We ran RPBE on Mg substituting for Ni at the Σ9 (221)[1-10] symmetric tilt grain boundary in CsCl-type NiAl (1.35 solute atoms per nm²) (remark: not checked against measurements; a lower structure may exist) and found that its segregation energy from the same sort of site in bulk NiAl (negative if bound) (most stable site) is -0.58 eV.
We ran r2SCAN on HSE06 geometries on Al on B's site next to Si on B's site in h-BN [P63/mmc] (at the measured lattice, charge 0, spin 1/2, about C1 symmetry, nucleus: N with 3 B at 1.44 to 1.45 Å, 3.76 Å from the atom with the most spin) and found that its quadrupole coupling eQVzz/h of ¹⁴N is -0.03 MHz and its net spin on the atom (in its Voronoi cell) is 0.015 electrons.
We ran r2SCAN on r2SCAN+rVV10 geometries on a surface Al atom (bonded to 8 Al, and to O of the adsorbate; level with the adsorbate-free surface's top heavy atom) beside reacted W(CO)6 (split into C6O5W (on Al) and O (on Al)) on adsorbate-free Al (111) facet (coverage 0.91 per nm²) (remark: other products may be lower) and found that its Bader charge of Al (ground state) is 0.68 e and its Bader charge of Al (with the core hole, counting its charge) is -0.51 e.
We ran PBEsol ΔSCF on r2SCAN geometries on an N atom (bonded to 5 Ti at 2.05 to 2.16 Å and 1 La at 2.42 Å; bonded to the added La; 1.1 Å into the electrode from the electrode's outer plane that the polarization points towards) at La on Ti's site (0.3 Å outside the electrode's outer plane that the polarization points towards) in a stack of orthorhombic Hf0.5Zr0.5O2 between TiN(111) electrodes with 5.6 more O per nm² (remark: atoms' shifts narrowly missed their lab check; one small model of the interface; the oxide has a head-to-head domain wall) and found that its core-level N 1s binding energy (from the Fermi level, calibrated to one measured line) is 397.37 eV, its core-level N 1s binding-energy shift (relative to the mean line inside the electrode without the defect) is 0.13 eV, its initial-state part of the N 1s shift (relative to the mean line inside the electrode without the defect) is 0.07 eV and its final-state (screening) part of the N 1s shift (relative to the mean line inside the electrode without the defect) is 0.06 eV.
We ran HSE06 on a Ta<sub>In</sub> center in zinc-blende indium(III) phosphide [F-43m] (net spin 1 μB at charge +1 and 2 μB at charge 0) and found that its transition level above valence band (+1/0) is 0.94 eV and its transition level below conduction band (+1/0) is 0.41 eV.
When the gas-phase ion-pair formation e⁻ + CrCpF → CrF⁺ + Cp⁻ + e⁻ is calculated with CCSD(T)//ωB97X-D3(BJ) (remark: not checked against measurements), the thermochemical threshold energy at 0 K is 9.62 eV.
When the reaction O-H* + O-InMe2* → (O)2InMe* + CH4 (later ligand exchange; following O-H* + InMe3 → O-InMe2* + CH4; the grafted In is bonded to one O and one OH of the surface) on wurtzite-phase ZnO(0001) ALD starting surface with 5.6 bridging hydroxyls (OH) per nm² (1.08 nm² cell) is calculated with transition-state theory on ωB97M-V//r2SCAN+rVV10 (remark: r2SCAN+rVV10 missed its lab check on barriers; may be largely strain; the polar slab has an unscreened field; this method's largest rise lies between other states), the log10 of the rate constant of crossing the barrier in s⁻¹ (from an intermediate, 100 °C) is 0.5, the log10 of the rate constant of crossing the barrier in s⁻¹ (from an intermediate, 200 °C) is 3.1, the log10 of the rate constant of crossing the barrier in s⁻¹ (from an intermediate, 300 °C) is 4.8 and the log10 of the rate constant of crossing the barrier in s⁻¹ (from an intermediate, 400 °C) is 6.0.
When the reaction Si2H6* → 2 SiH3* on Ni/Si-terminated NiSi(111) precovered with 0.6 iPr-dad per nm² (1.54 nm² cell, iPr-dad: 1,4-diisopropyl-1,4-diazabutadiene) is calculated with rev-vdW-DF2, the Si-Si distance in the transition state (breaking bond) is 2.68 Å, the magnitude of the transition state's imaginary frequency (rigid slab) is 148 cm-1, the net Bader charge on the adsorbate in the transition state is -0.15 e and the zero-point correction to the forward barrier is -0.05 eV.
We ran r2SCAN + T-matrix and Boltzmann transport on a B<sub>In</sub> center in ZnInGaO<sub>4</sub> (indium gallium zinc oxide) [R3m] (ordered model, charge +3, 1 unpaired electron, B relaxed off the site, no free-carrier scattering, 1e20 defects/cm³) (remark: this method missed its lab check on dopants that give free carriers; the defect's scattering is probably a little low; leaves out scattering by the defect's spin or reorientation; the real, disordered material conducts heat much less well) and found that its lattice thermal conductivity at 300 K (perpendicular to c) is 16.2 W/(m K) and its lattice thermal conductivity at 300 K (along c) is 11.8 W/(m K).
When the step along the [1-210] direction, of the type produced by an offcut toward (10-10), on the (10-11)-oriented surface of Co (cobalt) [P6<sub>3</sub>/mmc] (unreconstructed, terrace ending in a close pair of planes, one layer high, from the vicinal (30-32) surface with terraces 12.5 Å wide, second lowest-energy edge termination in PBEsol, whose least coordinated atom is Co with 6 neighbours, mean over the Co atoms with 9 neighbours within 2.92 Å) is calculated with PBEsol, the outward displacement from the bulk site (normal to the vicinal surface) is -0.02 Å, the mean change in its bond lengths from the bulk is -0.6 %, the centre of its occupied d states (relative to the Fermi level) is -2.04 eV and the atomic magnetic moment is 1.70 μB.
When a Fe<sub>i</sub> center in zinc-blende ZnSe (charge +1, 3 unpaired electrons, no free-carrier scattering, 1e20 defects/cm³) is calculated with PBEsol (partly with r2SCAN force constants) + T-matrix and Boltzmann transport (remark: the same calculation in r2SCAN missed its lab check on dopants that give free carriers; the defect's scattering is probably a little low; leaves out scattering by the defect's spin or reorientation), the lattice thermal conductivity at 300 K (with only the defect's force-constant change, as if it had no mass) is 12.6 W/(m K).
When Os migration by the interstitial mechanism in Ti2AlN [P63/mmc] is calculated with PBEsol on r2SCAN geometries (remark: not checked against measurements), the migration barrier (within the (001) plane) is 0.56 eV and the solution energy at the highest saddle (against bulk Os) is 2.69 eV.